DFT results

* a free-standing (111) film of 6 cation layers cut from polar orthorhombic (Pca21) Hf0.5Zr0.5O2, polar axis c, Hf and Zr in alternate planes, with 1 × (OH⁻ added on the positive face and H⁺ added on the negative face), doped with 1 Ti for Hf per 45 Å² cell, dopants in the outermost cation layer at the polarization's negative face: PBEsol on r2SCAN+rVV10 geometries (remark: the same calculation in r2SCAN+rVV10 missed its lab check) segregation energy, E(Ti at this site) − E(Ti at film center) -0.269 eV per Ti